First-principles data

N4 V1 W3 [Amm2, #38]; r²SCAN; bulk resistivity at room temperature: 21.7 μΩ·cm